r2SCAN run on AlPt2SbTi2 (space group I-42d) finished: titanium 3d occupation number per atom = 2.8, barycentre of the filled part of the Ti 3d band referenced to the valence band edge Ev = -1.70 eV, platinum 5d occupation number per atom = 8.9, barycentre of the filled part of the Pt 5d band referenced to the valence band edge Ev = -4.08 eV, aluminum 3p occupation number per atom = 2.5, barycentre of the filled part of the Al 3p band referenced to the valence band edge Ev = -2.35 eV
r²SCAN+rVV10 run on Cl6InPbTl (space group P312) finished: thallium 6s occupation number per atom = 2.0, barycentre of the filled part of the Tl 6s band referenced to the valence band edge Ev = -2.76 eV, thallium 6p occupation number per atom = 0.7, lead 6s occupation number per atom = 2.0, barycentre of the filled part of the Pb 6s band referenced to the valence band edge Ev = -5.84 eV, lead 6p occupation number per atom = 1.2
r2SCAN run on AsCu4KS4 (space group P21) finished: potassium 3p occupation number per atom = 6.0, barycentre of the filled part of the K 3p band referenced to the valence band edge Ev = -14.13 eV, copper 3d occupation number per atom = 9.7, barycentre of the filled part of the Cu 3d band referenced to the valence band edge Ev = -2.17 eV, arsenic 4s occupation number per atom = 1.8, barycentre of the filled part of the As 4s band referenced to the valence band edge Ev = -11.19 eV
r2SCAN run on Zn2GaPN4 (space group I-4) finished: phosphorus 3p occupation number per atom = 1.2, barycentre of the filled part of the P 3p band referenced to the valence band edge Ev = -5.73 eV, nitrogen 2p occupation number per atom = 4.5, barycentre of the filled part of the N 2p band referenced to the valence band edge Ev = -3.41 eV